Simulation summary

With transition-state theory on optB88-vdW//r²SCAN+rVV10 (no better than guessing on published processes), we obtain for the initial uptake of MoCl5 after the inhibitor butylphosphonic acid (100 Pa; a layer with a one-molecule gap in each cell wherever it stays) on Si(100)-(2×1), with one H on each dimer atom versus amorphous SiO2 with 4.1 OH per nm² (precursor at 10 Pa) (remark: r2SCAN+rVV10 missed its lab check on sticking probabilities; first steps on ideal surfaces, not a film's selectivity; one patch of a glass that a learned potential made; the slab has a lower form; this approach missed its lab check on selectivity) a decadic logarithm of the rate of uptake on H-terminated Si normalised to that on SiO2 (250 °C) of -4.0, a decadic logarithm of the rate of uptake on H-terminated Si normalised to that on SiO2 (400 °C) of -4.0 and a decadic logarithm of the rate of uptake on H-terminated Si normalised to that on SiO2 (550 °C) of -3.9.